{"compound": "Ge2Si", "space_group": "Imma, No. 74", "method": "MS2", "calculated widest gap near the Fermi level [eV]": 0.757, "calculated gap between filled and empty levels [eV]": 0.757}
{"compound": "Zr2SiGeO8", "space_group": "C2, No. 5", "system": "neutral Ge-on-Zr antisite (site 2 of 2), 24-site supercell", "method": "PBEsol", "remark": "doubtful: it relaxed to a cell whose proportions differ from the given one's by over 8%", "calculated widest gap near the Fermi level [eV]": 2.128, "calculated gap between filled and empty levels [eV]": 2.128}
{"compound": "CdCs4AsP", "space_group": "R3m, No. 160", "system": "Bi substituting for Cd, 1 of 4 replaced", "method": "HSEsol", "calculated widest gap near the Fermi level [eV]": 0.870, "calculated gap between filled and empty levels [eV]": 0.870, "net spin moment of the cell [μB]": 1, "largest spin moment on one atom [μB]": 0.119}
{"compound": "Hf3GeO8", "space_group": "P-43m, No. 215", "method": "HSE06", "calculated widest gap near the Fermi level [eV]": 5.951, "calculated gap between filled and empty levels [eV]": 5.951}